With DFT-PBEsol, we obtain for tetragonal strontium titanate (space group P4mm) a computed band gap of 1.86 eV. In experiments on SrTiO3 (perovskite), the band gap is 3.2 eV (approximate value).
Calculations on trigonal Hg2Sb2Te5 (space group P-3m1) with PBE+D3(BJ) yield a lattice constant a of 4.318 Å, a lattice constant c of 16.49 Å, a density of 7.999 g/cm³, a mean distance to the nearest neighbour of 3.023 Å, a shortest distance from Hg to its first shell of neighbours of 3.016 Å and a longest distance from Hg to its first shell of neighbours of 3.047 Å.
With AM05, we obtain for orthorhombic Ge2SnS2Te (space group Imm2) a volume of 23.9 Å³ per atom.
Calculations on Cu2GeO2 (space group C2/c) with DFT-PBEsol yield a volume of 12.3 Å³ per atom.
With DFT-HSE06, we obtain for tetragonal PbSiGe2 (space group P-4m2) (at the lattice parameters of SnSiGe2) a computed band gap of 0.00 eV.
With DFT-PBEsol, we obtain for orthorhombic WMoCo5Ir (space group Amm2) a volume of 11.7 Å³ per atom.
With DFT-PBEsol, we obtain for hexagonal magnesium sulfide (space group P6_3mc) ((0001) biaxial strain, ε = -2%) a mean electron effective mass of 0.26 electron masses.
With DFT-r2SCAN, we obtain for orthorhombic manganese(II) oxide (space group Pmc2_1) a net magnetic moment of 0.00 μB per atom.
With DFT-PBEsol, we obtain for tetragonal Sr2FeO3Cl (space group P4/nmm) (remark: doubtful) a density of states within about 0.4 eV of the Fermi level of 0.281 states/eV per atom and a spin polarisation near the Fermi level of -57.49 %.
With DFT (LDA), we obtain for monoclinic Pt2Pd2GeSi3 (space group Pm) ((001) biaxial strain, ε = -4.5%) a lattice constant a of 5.315 Å, a lattice constant b of 3.399 Å, a lattice constant c of 6.303 Å, a density of 11.08 g/cm³, a mean distance to the nearest neighbour of 2.394 Å and a shortest distance from Ge to its first shell of neighbours of 2.469 Å.
Calculations on B20 cobalt monogermanide with DFT-PBE yield a lowest optical phonon at the zone centre (negative if imaginary) of 134.2 cm⁻¹.
Calculations on tetragonal bismuth oxyselenide (space group I4/mmm) with revPBE yield a computed smallest direct gap of 1.550 eV.
Calculations on tetragonal Pb2HfTiO6 (space group P4mm) (-1% uniaxial strain parallel to [001]) with DFT-PBEsol yield a lattice constant a of 5.644 Å, a lattice constant c of 4.146 Å, a density of 9.261 g/cm³, a mean distance to the nearest neighbour of 2.046 Å, a shortest distance from Hf to its first shell of neighbours of 1.986 Å and a longest distance from Hf to its first shell of neighbours of 2.161 Å.
With DFT-PBEsol, we obtain for rhombohedral FeCSe3 (space group R-3c) a density of states within about 0.2 eV of the Fermi level of 0.485 states/eV per atom, a spin polarisation near the Fermi level of 6.73 % and a largest spin moment on one atom of 1.381 μB.
Calculations on hexagonal AlBNP (space group P-6m2) (-2.4% (0001) biaxial strain, out-of-plane dimension fixed) with HSE06@PBE yield a computed smallest direct gap of 1.376 eV.
With DFT-PBEsol, we obtain for CSi3 (space group P3m1) a density of 2.756 g/cm³, a mean distance to the nearest neighbour of 2.020 Å, a lattice constant a of 3.369 Å, a lattice constant c of 5.900 Å and a mean distance from the C site to its 4 nearest neighbours of 1.991 Å.